Computed values

Rb$_{10}$CuAuO$_4$Te$_2$ in I4/mmm by r2SCAN => E$_{onset}$ (α = 10 μm⁻¹) 2.836 eV, reflectance R at λ = 589 nm 11.63 %, 589 nm refractive index 2.034, extinction coefficient κ (λ = 589 nm) 0.039, 193 nm refractive index 1.412, extinction coefficient κ (λ = 193 nm) 1.119
CaFeIrP$_2$ in I-4m2 by PBEsol => density of states within about 0.4 eV of the Fermi energy 0.442 states/eV per atom
TaNbSnO6 in Cm by SevenNet-l3i5 (machine-learned potential) (remark: doubtful: the cell and its end members may not have kept one structure) => mixing energy relative to Ta$_2$SnO$_6$ and Nb$_2$SnO$_6$ in the C2/m structure -1.645 meV per atom
Cs$_2$InCrI$_6$ in Fm-3m by HSE06 (remark: not the ground state) => calculated band gap 1.09 eV
MgHg$_3$STe$_3$ in Amm2 by HSE06 => hole conductivity effective mass (directional harmonic mean) 0.123 m_0
Pt$_2$BiSb in P-6m2, neutral Sb vacancy (V$_{Sb}$), periodic cell with 32 atoms by HSE06 => density of states within about 0.4 eV of the Fermi energy 0.413 states/eV per atom
MnFe$_9$CoPt in P4mm, Al substitutional on Fe (Al$_{Fe}$) (site 2 of 6), on 1 of 18 sublattice sites by r²SCAN+rVV10 (remark: doubtful) => total spin moment m$_s$ of the cell 58.53 Bohr magnetons
Hf$_2$V$_3$Co in R-3m, neutral Co vacancy (Vac$_{Co}$), relative to the pure elements, supercell of 24 atoms by HSE06 (remark: doubtful: it includes the strain energy of another functional's geometry) => formation energy E$_f$ 3.72 eV
Sr$_2$ZrTaO$_6$ in P-1, neutral O vacancy (V$_{O}$) (site 3 of 3), periodic cell with 30 atoms by r2SCAN => mean radial displacement of the defect's first coordination shell (positive outward) -0.149 Å, maximum host-atom displacement Δr$_{max}$ 0.265 Å
MgNiP in P63/mmc, B substituting for P, 1 in 8 by r2SCAN (remark: doubtful) => energy of substitution 2.06 eV
Au$_2$GaTe$_3$ in Cc, Br substitutional on Te (Br$_{Te}$) (site 3 of 3), on 1 of 18 sublattice sites by PBEsol => density of states within about 0.4 eV of the Fermi energy 0.352 states/eV per atom
Rb3MgH5 (rubidium magnesium hydride) in I4/mcm, Rb-site K (8-fold site), 1/12 substitution by r²SCAN+rVV10 (remark: doubtful: it includes the strain energy of another functional's geometry) => energy of substitution 0.01 eV
CsMgInAs2 in C2/m by AM05 => heat of formation -0.56 eV atom⁻¹
MgCdZn6O8 in Pm, S substituting for O (site 5 of 8), 1 in 16 by HSE06 => energy of substitution 1.75 eV
MoReS$_3$Se in P2/m by rVV10 => average volume per atom 19.1 A^3/atom
FePt$_2$Au in R-3m, (11-20)-oriented surface, d$_{slab}$ = 4.1 Å by r2SCAN => density of states within about 0.2 eV of the Fermi energy 0.641 states/eV per atom, spin polarization around the Fermi energy -36.95 %, highest spin magnetic moment among all atomic sites 3.339 Bohr magnetons
Pd$_8$Zn$_2$As in Immm, neutral Pd vacancy (V$_{Pd}$) (next to 8 Pd and 4 Zn), periodic cell with 33 atoms by r2SCAN => mean radial displacement of the defect's first coordination shell (positive outward) -0.057 Å, maximum host-atom displacement Δr$_{max}$ 0.236 Å
AuAg$_4$ in R-3m, (10-11)-oriented surface, d$_{slab}$ = 7.4 Å by HSE12s => work function φ 4.20 eV
YSc3Al2N6 in C2/m, neutral Y-on-Sc antisite (site 2 of 2), 36-atom cell, from the pure elements by r²SCAN+rVV10 => formation energy E$_f$ 0.90 eV
Mn$_4$FeNi$_5$ in C2/m, neutral Ni vacancy (V$_{Ni}$) (site 3 of 3), periodic cell with 30 atoms by PBEsol => mean radial displacement of the defect's first coordination shell (positive outward) -0.021 Å, maximum host-atom displacement Δr$_{max}$ 0.120 Å
ScSbS$_3$ in P2$_1$/m by r²SCAN+D3(BJ) => heat of formation -1.30 eV atom⁻¹
dizirconium carbide in P-3m1 by r²SCAN+SOC => density of states within about 0.4 eV of the Fermi energy 0.733 states/eV per atom
HfNiAl in P-62m, (10-10)-oriented surface, d$_{slab}$ = 17.7 Å by PBEsol => work function φ 3.97 eV
V$_2$ZnN in P6$_3$/mmc by HISS => density of states within about 0.4 eV of the Fermi energy 0.453 states/eV per atom